Calculated properties

r2SCAN+rVV10 gives an isolated slab with 3 metal-atom layers built from bulk antipolar Pbca HfO2 in the (210) orientation (Miller indices referred to a 10.0 × 5.2 × 5.0 Å cell, clean surface) (remark: not checked against measurements; it may have no barrier to the lower form; only metastable) a polar displacement of the cations relative to the anions in the film's middle (out-of-plane magnitude) of 0.057 Å.
rev-vdW-DF2 predicts that the band of the bend of SiH bonded to three Ir (the higher in wavenumber of 2 such; one mode per cell) at the reacting site after the step SiH3* → SiH2* + H* (earlier: SiH4 dissociates at its bond to H) on bare Ir(111) surface (in-plane cell area of 1.0 nm²) (remark: not checked against measurements; one H had left the Si atom beforehand, which the equation doesn't show; the product may have lower forms) has an infrared intensity (per cell, field normal to the surface) of 3.5 km/mol.
r2SCAN+rVV10//rev-vdW-DF2 gives N2H4(ad) → 2 NH2(ad) on Mo(321) (C6H6 precoverage: 1.2 nm⁻²) (in-plane cell area 1.67 nm²) (remark: the same calculation in rev-vdW-DF2 missed its lab check on clean surfaces' barriers; no saddle was found on the path) an energy of the proposed path's top above the adsorbed reactant of 0.09 eV and an energy of the proposed path's top above the separately adsorbed products of 3.88 eV.
DFT (PBEsol) gives amorphous solid Ru36Al24N40 (amorphized by a melt-quench cycle) (remark: some light atoms bonded to each other; its elements have begun to separate, so it may depend on the cell's size; a learned potential made the glass) a shortest distance from Al to the nearest Al of 2.53 Å, a shortest distance from Al to the nearest Ru of 2.34 Å, a shortest distance from Al to the nearest N of 1.77 Å, a shortest distance from Ru to the nearest Ru of 2.25 Å, a shortest distance from Ru to the nearest N of 1.83 Å and a shortest distance from N to the nearest N of 1.35 Å.
B3LYP-D4/C-PCM gives Si(OH)3-OSi(OH)2F (SiO2 cluster model) + HF + H3O⁺ at TS1 of aqueous Si-O bond cleavage (3 further explicit waters, etchant at 1 mol/L, its parts already together, associative path; at this point: Si-F forms and 2 H transfers) a Si-O distance (bond to the leaving group) of 1.629 Å, a magnitude of the imaginary frequency of 221 cm-1, a Si-F distance (forming bond) of 2.190 Å and an angle between the forming bond and the bond to the leaving group of 83 degrees.
HSE06 on r2SCAN geometries gives the Mo PKA in MoS2 (2H phase, one run with a 42.8 eV PKA bonded to 6 S atoms, 150-atom cell at 0 K, r2SCAN+rVV10 lattice constants, PKA launched ~3° off [-1010] and 38° from the vector to a bonded neighbour, aimed 1.5 Å wide of the S atom 1.9 Å in front) (remark: not checked against measurements) a potential energy over the perfect crystal's (at the trajectory's highest frame) of 35.25 eV.
r2SCAN with a full core hole gives an O atom (neighbours Zn at 2.04 Å (which has 4 O), In at 2.06 Å (4 O), In at 2.13 Å (4 O); 1.87 Å from the defect) at an O vacancy (charge +2; the missing O was bonded to 4 In; nearest metals In at 2.1 Å, In at 2.2 Å, In at 2.4 Å, In at 2.8 Å and Zn at 3.0 Å) in non-crystalline In-Zn oxide of metal composition In:Zn = 1:2 (broadening width 1 eV, energies corrected to reproduce the experimental peak in ZnO) (remark: such values missed their lab check; a learned potential made the glass; includes a lasting rearrangement of the glass) an onset of the O K-edge absorption (where the cross-section reaches 0.25 Mb) of 531.15 eV, a centroid of the O K-edge absorption (over 528 to 548 eV) of 538.36 eV, a peak energy of the O K-edge absorption (1st of 3 peaks) of 532.4 eV, a peak energy of the O K-edge absorption (2nd of 3 peaks) of 537.0 eV and a peak energy of the O K-edge absorption (3rd of 3 peaks) of 545.5 eV.
r2SCAN+rVV10 gives Be-alloyed rock-salt MgO containing 8 Be in place of Mg per 16 formula units (single quasirandom supercell with P1 symmetry at zero stress) (remark: not checked against measurements; the rock-salt cell is probably only metastable; the rock-salt cell is far from its ideal form) a share of Mg in the conduction band edge of 0.31 and a share of Be in the conduction band edge of 0.13.